Calculations on Y3RuRh2 intermetallic (Cmmm, orthorhombic) with DFT-r2SCAN yield an ε1 at 633 nm of -3.3 and an ε2 at 633 nm of 11.
With DFT-r2SCAN, we obtain for Ba2Pd3Ag intermetallic (R-3m, rhombohedral) an ε1 at 633 nm of 1.1 and an ε2 at 633 nm of 16.